{"compound": "Y3InB", "space_group": "Pm-3m", "system": "no spin", "method": "r2SCAN meta-GGA", "formation energy per atom [eV/atom]": -0.40}
{"compound": "Rh₂Al₄O₉", "space_group": "C2/m", "method": "HSE06 hybrid DFT", "volume [Å3/atom]": 9.4}
{"compound": "(B3P4H16)(BF4)", "space_group": "P21/m", "method": "r2SCAN+rVV10", "bulk modulus [GPa]": 11}
{"compound": "Zn₄CdRb₂As₄", "space_group": "Cmcm", "system": "temperature: 300", "method": "r2SCAN meta-GGA", "r2SCAN BTE lattice thermal conductivity along c at 300 K [W m-1 K-1]": 1.47}